Simulation summary

Within HSE06, the (001) surface of ordered PbS$_{0.2}$Se$_{0.8}$ (I4/m) (12.1-Å-thick slab) is found to have a calculated band gap of 1.70 eV.